crystal & space group & case & theory & result \\
\hline
BaRh3Sn2 & #191 & -2% biaxial strain in the (11-20) plane & SevenNet-0 (machine-learned potential) & total energy per atom referenced to zero strain 8.561 meV/atom; average in-plane normal stress (+ tensile, − compressive) -3.180 GPa \\
L12 TiPd3 & #221 & +2.4% biaxial strain in the (111) plane, other dimensions held & hybrid DFT (HSE06) & total energy per atom referenced to zero strain 23.00 meV/atom; average in-plane normal stress (+ tensile, − compressive) 9.727 GPa \\
ordered Zn0.875Hg0.125Se0.875Te0.125 & #156 & -2% uniaxial strain along [0001] & PET-OMat-S (machine-learned potential) & total energy per atom referenced to zero strain 2.700 meV/atom; axial stress under uniaxial loading (tensile positive) -1.729 GPa \\
rock-salt indium monophosphide & #225 & +0.8% uniaxial strain along [110] & PET-OMAD-S (machine-learned potential) & total energy per atom referenced to zero strain 0.322 meV/atom; axial stress under uniaxial loading (tensile positive) 0.633 GPa \\